We ran PET-MAD-S 1.6 (machine-learned potential) on TaNbAsP (space group Imm2) (-2.4% biaxial strain in the (100) plane) and found that its E_strained − E_unstrained is 17.91 meV/atom and its average in-plane stress (tensile positive) is -7.350 GPa.